DFT results

When TaF5 on clean Ru(0001) (coverage 0.99 per nm², intact) is calculated with rev-vdW-DF2, the shortest adsorbate–surface Ta–Ru distance is 2.81 Å.
When TaF5 on clean RuAl(110) (coverage 1.00 per nm², intact) is calculated with rev-vdW-DF2, the shortest adsorbate–surface Ta–Ru distance is 2.73 Å.